DFT results

With r2SCAN, we obtain for hexagonal RhZnIn [P-62m, #189] a reflectance at 450 nm of 53 %, a reflectance at 550 nm of 57 %, a reflectance at 633 nm of 59 % and a reflectance at 650 nm of 59 %.

Calculations on monoclinic Sr$_{3}$Cu$_{4}$Au$_{2}$ [C2/m, #12] with r2SCAN yield a reflectance at 450 nm of 48 %, a reflectance at 550 nm of 47 %, a reflectance at 633 nm of 51 % and a reflectance at 650 nm of 51 %.

With r2SCAN, we obtain for Ca3Ni2Sn7 [Cmmm] a reflectance at 450 nm of 56 %, a reflectance at 550 nm of 48 %, a reflectance at 633 nm of 54 % and a reflectance at 650 nm of 55 %.

Calculations on HfNi2Pt [P4/mmm] with r2SCAN yield a reflectance at 450 nm of 61 %, a reflectance at 550 nm of 61 %, a reflectance at 633 nm of 59 % and a reflectance at 650 nm of 59 %.